DFT results

formula; space group; system; theory; remark; maximum zone-center phonon frequency (no LO-TO splitting) [cm-1]
Ti2MoRu; Fm-3m; -; vdW-DF-C09; without LO-TO splitting; 274
Al3NPAs; P3m1; +2% uniaxial deformation along [1-100], cell otherwise fixed; r2SCAN; without LO-TO splitting; 711
RbYLuF7; Amm2; -; r²SCAN+D3(BJ); without LO-TO splitting; 523
In7PAs6; R3m; P = 2 GPa; PBEsol; without LO-TO splitting; 321